Compound	Space group	System	Theory	Principal ¹³C hyperfine coupling constant of smallest magnitude [MHz]	Middle principal component of the carbon-13 HFC tensor (ordered by magnitude) [MHz]	Principal ¹³C hyperfine coupling constant of largest magnitude [MHz]	Core spin-polarisation contribution to the ¹³C Fermi contact term [MHz]
C	Fd-3m	point defect Hg_{C}, charge -1, spin 1/2, about C3v symmetry, nucleus: C with 4 C at 1.52 to 1.55 Å, 5.39 Å from the atom with the most spin, mean of 3 alike	HSE06	11.3	11.5	15.9	-1.23
3C-SiC	-	point defect Mg_{Si}, 3C polytype, charge 0, spin 1, about C3v symmetry, nucleus: C with 4 Si at 1.88 to 1.89 Å, 2.92 Å from the atom with the most spin, mean of 3 alike	HSE06	1.59	1.68	7.83	-2.17